DFT results

| Compound | Space group | Theory | Result |
|---|---|---|---|
| potassium gold selenide KAuSe | Cmcm, #63 | r2SCAN+rVV10 | shear modulus 9 GPa; Young's modulus 24 GPa |
| CdGa4As4S | R3m | r2SCANh | formation energy -0.55 eV per atom |